With r²SCAN, we obtain for orthorhombic GeIrO₄ [No. 65] a V/N of 10.1 Å³/atom.
Calculations on monoclinic Mg₃Ca₂H₂Si₂O₈ [No. 14] with r²SCAN yield a V/N of 11.8 Å³/atom.
With r²SCAN, we obtain for orthorhombic Cu₅LaP₃ [No. 63] a V/N of 14.9 Å³/atom.
Calculations on rhombohedral AuNb₂TaC₂S [No. 160] with r²SCAN yield a V/N of 14.2 Å³/atom.